Computed values

- KMnSbI<sub>6</sub> in P312, (11-20) slab, 7.6 Å film: HSE06 conduction band minimum below the vacuum level 3.65 eV
- FeIr<sub>3</sub> in P4/mmm, Pd at the Fe position (PdFe), 1 in 8: r²SCAN (remark: doubtful) substitution energy E<sub>sub</sub> 1.06 eV
- Sc<sub>3</sub>Zn<sub>7</sub>Ga<sub>2</sub> in C2/m, Cd at the Ga position (CdGa), 1 in 6: HSE12s electronic DOS in a window of about ±0.4 eV centered on the Fermi energy 0.495 states/eV per atom
- TaWSe3Te in Imm2, neutral W vacancy, 24-atom cell: r2SCAN+rVV10 electronic DOS in a window of about ±0.4 eV centered on the Fermi energy 0.462 states/eV per atom
- Hf6CN5 in R-3, P substituting for N (site 1 of 3), 1 in 20: r²SCAN electronic DOS in a window of about ±0.4 eV centered on the Fermi energy 0.211 states/eV per atom
- TiMoReS<sub>6</sub>, neutral Mo on the S site (MoS) (next to 2 Mo and 1 Ti) in a sheet, 27-atom cell: HSE06 electronic DOS in a window of about ±0.4 eV centered on the Fermi energy 0.138 states/eV per atom
- tungsten tetraboride in P6<sub>3</sub>/mmc, (10-10) slab, 5.1 Å film: HSE06 calculated E<sub>g</sub> 0.00 eV
- YPb<sub>2</sub>SbO<sub>6</sub> in C2/m, neutral Y on the Sb site (YSb), 40-atom cell, from the pure elements: LDA (remark: doubtful: it includes the strain energy of another functional's geometry) formation energy E<sub>f</sub> -1.50 eV
- chalcopyrite CuBS<sub>2</sub>, Ga at the B position (GaB), 1 in 10: TM (remark: doubtful: it includes the strain energy of another functional's geometry) substitution energy E<sub>sub</sub> -0.38 eV
- Pt<sub>3</sub>Cu<sub>4</sub> in R3, Co at the Cu position (CoCu) (site 1 of 2), 1 in 16: PBEsol+DMFT maximum dynamically screened moment of a d shell in the paramagnetic state 1.594 μ_B, largest instantaneous d-electron local moment 1.878 μ_B
- MnRuNiGa in F-43m, (110) slab, 4.1 Å film: PBEsol work function 4.72 eV
- Ga<sub>4</sub>Al<sub>2</sub>N<sub>3</sub>P<sub>3</sub> in P2, neutral vacancy on the P sublattice (VP) (next to 2 Al and 2 Ga), 24-atom cell, from the pure elements: SevenNet-l3i5+D3(BJ) (machine-learned potential) formation energy E<sub>f</sub> 1.33 eV
- Ta<sub>4</sub>WC<sub>2</sub>N<sub>3</sub> in Cm, neutral vacancy on the N sublattice (VN) (site 2 of 3), 30-atom cell: HSE06 electronic DOS in a window of about ±0.4 eV centered on the Fermi energy 0.262 states/eV per atom
- YSc<sub>3</sub>Al<sub>2</sub>N<sub>6</sub> in P2/m, neutral vacancy on the Sc sublattice (VSc) (site 2 of 2), 24-atom cell: r²SCAN (remark: doubtful: the moment doesn't fit the electron count, so bands are partly filled on this k-mesh) calculated maximum gap around the Fermi energy 0.971 eV, calculated E<sub>LUMO</sub> − E<sub>HOMO</sub> 0.000 eV
- Ir<sub>2</sub>Si in Pnma: PET-MAD-S 1.6 (machine-learned potential) average volume per atom 13.4 Å³/atom
- Ti<sub>2</sub>Sn<sub>3</sub>Se<sub>10</sub> in C2/m: r2SCAN+D3(BJ) average volume per atom 24.7 Å³/atom